Computed values

Task: estimate the PBEsol on HSE06 geometries result for a silicon–oxygen divacancy in zircon-type ZrSiO4 (charge -3, spin 1/2, about Cs symmetry, nucleus: O with 1 Si at 1.60 Å and 2 Zr at 2.12 to 2.26 Å, 5.82 Å from the atom with the most spin).
Answer: Fermi contact hyperfine coupling a_iso of ¹⁷O -11.8 MHz, ¹⁷O anisotropic HFCC A_aniso (A∥ = A_iso + 2A_aniso) -1.04 MHz, e²qQ/h for ¹⁷O -2.43 MHz and site spin magnetisation (Voronoi-cell integration) 0.008 electrons

Task: estimate the r2SCAN result for substitutional zinc in Re (#194) (remark: not checked against measurements).
Answer: solution energy of Zn relative to bulk Zn 0.66 eV

Q: What does r2SCAN give for one carbon atom introduced into the amorphous Ta75Si25 structure (one supercell, lowest-energy site, neighbors Ta 2.15, Ta 2.16, Ta 2.16, Ta 2.18, Ta 2.23, Ta 2.30 Å) (remark: a learned potential made the glass)?
A: The lowest of the three C vibrational frequencies with host atoms fixed is 548 1/cm, the partial-Hessian vibrational frequency (only the C atom displaced, middle of three modes) is 627 1/cm and the vibration frequency of the stiffest of the three carbon modes in a static host is 673 1/cm.

Task: estimate the HSE06 result for a gallium atom occupying a hafnium lattice site neighboring an aluminum atom occupying a zirconium lattice site in ordered Hf0.5Zr0.5O2 (#7) (polar orthorhombic phase, Hf and Zr in alternate (001) planes, charge -1, spin 1/2, about C1 symmetry, nucleus: O with 2 Zr at 2.01 to 2.24 Å and 1 Hf at 2.13 Å, 2.63 Å from the atom with the most spin) (remark: this charge is never the stable one).
Answer: smallest-magnitude principal value of the ¹⁷O hyperfine tensor -2.08 MHz, ¹⁷O HFC principal value Aii (second largest in magnitude) -2.34 MHz, largest-magnitude principal value of the ¹⁷O hyperfine tensor -31.5 MHz and core-polarisation term of the isotropic ¹⁷O HFCC 8.08 MHz

Task: estimate the r2SCAN result for an yttrium atom occupying an aluminum lattice site neighboring a carbon atom occupying an aluminum lattice site in sapphire (Al2O3) (charge -1, C1 symmetry, local vibrational mode: the 2nd highest of 2 found about its light atoms) (remark: its lab check passed, but had no case like this; the structure may be metastable in r2SCAN; may lie within the host's longitudinal optical band).
Answer: Δω_harm (¹²C→¹³C at defect C) -14.4 1/cm

Task: estimate the r2SCAN result for vacancy-assisted vanadium migration in TiSi (#62) (replacing titanium, paired with a titanium vacancy, with b < c < a) (remark: this method missed its lab check).
Answer: diffusion activation energy at constant vacancy concentration 3.16 eV

Task: estimate the r²SCAN+rVV10 result for the band of the Si-Cl stretch of Cl bonded to Si (the higher in wavenumber of 2 such; one mode per cell) on 2×1-reconstructed (100) face of silicon with one chlorine atom chemisorbed on every dimer atom (1.2 nm² supercell).
Answer: harmonic vibrational frequency 589 1/cm

Task: estimate the PBEsol result for the band of the Si-O stretch of O bonded to Hf and Si (mixed with the Hf-O stretch of O bonded to Hf and Si; one mode per cell) at the reacting site after the step O-HfI3* + H2O → O-HfI2(OH)* + HI (earlier: HfI4 binds at O-H and loses I as HI) on α-cristobalite SiO2(101) surface with 4.9 single silanol groups per nm² (1.6 nm² supercell) (remark: the product may have lower forms).
Answer: average bond length for the stretching mode 1.632 angstrom

Q: What does TASK give for a near-interface O dangling bond back-bonded to two Hf for amorphous HfO2 on monolayer WS2 (1.5 Å into the a-HfO2 from interface 2) (remark: one site in one model; shallow levels aren't counted)?
A: The stable charge state across the band gap of monolayer WS2 is -1 e.

Task: estimate the r²SCAN + harmonic transition-state theory result for an O vacancy near the interface of SiO2 on the (0001) and (000-1) faces of 4H-SiC (5.6 Å into the amorphous SiO2 from interface 2, the C face, (000-1), of 4H-SiC against SiO2, total charge 0, reaction: Si-Si + H2 → Si-H + H-Si) (remark: one path at one site in one model; only H's modes are counted; no tunnelling; not checked against measurements).
Answer: hydrogen/deuterium rate ratio of the forward reaction at 125 °C 1.5, hydrogen/deuterium rate ratio of the forward reaction at 400 °C 1.8, KIE (kH/kD) of the reverse reaction at 125 °C 2.4 and KIE (kH/kD) of the reverse reaction at 400 °C 1.8

Q: What does BEEF-vdW on rev-vdW-DF2 geometries give for an ordered monolayer of the phosphonic acid C6H6F9O3P (R-PO(OH)2 → RPO3H* + ½ H2, R = 1H,1H,2H,2H-perfluorohexyl) on bare Au(111) (2.29 molecules per nm², 1 per cell) (remark: this kind of calculation missed its lab check; such changes were mostly too negative; without the herringbone reconstruction)?
A: The ΔΦ is 0.82 eV.

Q: What does HSE06 give for a vacant Ga site near the interface of Al2O3 on a GaAs(001) substrate with Ga termination (0.1 Å deep in GaAs, measured from interface 1 (upper cation-terminated (001) face of GaAs against Al2O3), 2 As + 3 O neighbours) (remark: one site in one model)?
A: The spin-only total magnetic moment of the supercell, charge state -1 is 0.00 μB and the shortest distance between As atoms on opposite sides of the vacancy, charge state -1 is 2.57 angstrom.

Task: estimate the r²SCAN on HSE06 geometries result for a molybdenum atom occupying a silicon lattice site in 4H-SiC (4H polytype, charge +1, spin 1/2, on the quasi-cubic site of Si, about Cs symmetry, nucleus: C with 4 Si at 1.87 to 1.89 Å, 4.37 Å from the atom with the most spin, mean of 2 alike) (remark: in a test radical the isotropic part was over 25% off the all-electron value).
Answer: ¹³C isotropic hyperfine parameter a_iso 2.68 MHz and dipolar ¹³C hyperfine coupling constant T (A∥ = a_iso + 2T) 0.38 MHz

Q: What does PBEsol on HSE06 geometries give for a vacancy of O in InGaZnO4 (P2/m) (Ga and Zn ordered in rows, charge +1, spin 1/2, on the O site with 3 In and 1 Zn at a mean 2.12 Å, about Cs symmetry, nucleus: In with 5 O at 2.12 to 2.20 Å, with the most spin) (remark: this charge is never the stable one; the isotropic part lacks core polarization)?
A: The ¹¹⁵In isotropic hyperfine constant is 965 MHz and the anisotropic ¹¹⁵In hyperfine interaction constant b (A∥ = a + 2b) is 22.1 MHz.

Q: What does r2SCAN give for an osmium atom occupying a molybdenum lattice site in MoSi2 (#139)?
A: The Os Bader charge is -1.14 e, the Os magnetic moment is 0 μB, the V_rel is -2.3 Å^3, the d_min(Os-Si) is 2.63 angstrom and the d_min(Os-Mo) is 3.17 angstrom.

Task: estimate the HSE06 on r²SCAN geometries result for an In atom (bonded to 4 O; 3.23 Å from the defect) at an O vacancy (charge +2; the missing O was bonded to 4 Zn; nearest metals Zn at 2.1 Å, Zn at 2.4 Å, Zn at 2.5 Å, Zn at 3.1 Å and Zn at 3.2 Å) in amorphous In-Zn-O with In:Zn = 1:5 (remark: such values missed their lab check, which had only other elements; a learned potential made the glass; includes a lasting rearrangement of the glass; the sign means little, as η is near 1).
Answer: ¹¹⁵In NQCC (C_Q) -179 MHz

Task: estimate the harmonic transition-state theory on rev-vdW-DF2 result for the elementary step SiH3N(CH3)2* → SiH2N(CH3)2* + H* on the Si termination of TaSi2(10-12) at 17.7 nm⁻² Ta precoverage (1.53 nm² surface supercell) (remark: this method missed its lab check on clean surfaces' barriers; an adsorbed state may be short-lived; it may split as it lands; the layer has a lower arrangement that the search missed; may be too fast, as any rise to the separated fragments isn't counted).
Answer: log10(kf/s⁻¹) at 200 °C 11.9, log10(kf/s⁻¹) at 300 °C 12.1 and log10(kf/s⁻¹) at 400 °C 12.3

Q: What does RPBE on r²SCAN geometries give for the recoil ejection of Mo from the surface of initially bare Mo(110), then modified (added Cl: 4.8 per nm²) (kick along the outward normal to the Mo atom, which has 10 Mo-Mo and 2 Mo-Cl bonds to the surface and lies 1.82 Å below the highest atom, 0.84 nm² cell at 0 K) (remark: the same calculation in r2SCAN missed its lab check on differences between elements' cohesive energies)?
A: The unrelaxed binding energy of Mo (cost of removal as a neutral atom, all atoms fixed) is 6.61 eV.

Q: What does CCSD(T)//ωB97X-D3(BJ) give for the gas-phase oxidative addition Ni(CO)3 + HF → NiHF(CO)3 (remark: the same calculation in ωB97M-V missed its lab check on activation energies; a large T1 diagnostic; its basis overbinds saddles with such heavy atoms, so the barrier is probably too low)?
A: The enthalpic barrier at 298 K from infinitely separated reactants along the singlet reaction path is 140.3 kJ/mol.

Q: What does PBEsol ΔSCF on r²SCAN+rVV10 geometries give for a surface Hf atom (bonded to 6 O, and to Cl of the adsorbate; 3.1 Å below the adsorbate-free surface's top heavy atom) beside intact adsorbed Si2Cl6 on a-HfO2 functionalized with OH at 6.7 groups/nm² (surface coverage 0.84 nm⁻²) (remark: its lab check passed, but had no case like this; one small patch, and a learned potential made the glass; at best metastable, as a reacted form is lower; less sure for a transition metal in a compound)?
A: The Hf 4f7/2 binding energy shift relative to the substrate peak is 0.48 eV.

Q: What does r2SCAN give for an In atom (neighbours O at 2.09, 2.12, 2.14 and 2.22 Å; H at 1.79 Å; nearest metal Zn at 3.03 Å; 1.79 Å from the defect) at an O vacancy with one H 2.5 Å away (charge -1; as H on metal; the missing O was bonded to 2 In, 1 Ga and 1 Zn; the metals nearest to the vacant site are In at 1.8 Å, In at 1.9 Å, Ga at 2.3 Å, Zn at 2.5 Å and Zn at 3.7 Å) in amorphous In-Ga-Zn-O (In:Ga:Zn = 1:3:2) (remark: not checked against measurements; a learned potential made the glass; metals trap two of the electrons, and in HSE06 such forms are almost never as stable as charge +1; without the cell's charged background, about 0.2 eV higher per unit of positive charge; with the core hole its sign may differ)?
A: The initial-state In 1s core-level shift (CLS) from the mean In binding energy in the defect-free film is -0.13 eV and the initial-state In 1s core-level binding energy shift relative to the same atom in the defect-free structure is -0.53 eV.

Q: What does HSE06 give for interstitial O near the interface of amorphous SiO2 on amorphous InGaZnO4 (model 2) (0.4 Å into the amorphous SiO2 from interface 2, bonded to 2 O at charge +2, bonded to 1 Si + 2 Zn at charge -2) (remark: one site in one model; this method missed its lab check)?
A: The Et − Ev (+2/+1), a-InGaZnO4 is 1.26 eV, the CTL (+2/+1) depth below the a-InGaZnO4 CBM is 1.36 eV, the Et − Ev (+2/+1), a-SiO2 is 2.01 eV, the CTL (+2/+1) depth below the a-SiO2 CBM is 5.46 eV, the Et − Ev (+1/0), a-InGaZnO4 is 1.29 eV and the CTL (+1/0) depth below the a-InGaZnO4 CBM is 1.33 eV.

Task: estimate the rev-vdW-DF2 result for an ordered monolayer of the amine C18H39N (R-NH2 → RNH2*, R = octadecyl) on clean (001) surface of monoclinic ZrO2 (coverage 3.73 molecules nm⁻², 1 per surface cell) (remark: not checked against measurements; the surface may rebuild to a lower form).
Answer: energy change per molecule on reaction of the gas with the uncoated surface (negative if energy is released) -2.88 eV and area-normalized reaction energy with respect to the uncoated substrate and the vapor (negative values favorable) -10.7 eV/nm²

Q: What does r2SCAN give for an O atom (bonded to 1 In and 2 Ga; 3.63 Å from the defect) at an O vacancy (charge 0; the missing O was bonded to 1 In and 2 Ga; nearest metals Ga at 1.4 Å, In at 1.9 Å, Ga at 2.2 Å, In at 3.6 Å and Ga at 3.7 Å) in amorphous In-Ga-O with In:Ga = 1:1 (remark: such values missed their lab check; a learned potential made the glass)?
A: The ¹⁷O quadrupole coupling constant (C_Q) is 4.47 MHz and the asymmetry parameter of the nuclear quadrupole interaction is 0.51.